DFT results

Task: estimate the r2SCAN result for Y5Ir19Si12 (space group P-62m).
Answer: Y 4d projected DOS at the Fermi level (states/eV per Y atom) 0.32, Ir 5d projected DOS at the Fermi level (states/eV per Ir atom) 0.23 and Si 3p projected DOS at the Fermi level (states/eV per Si atom) 0.15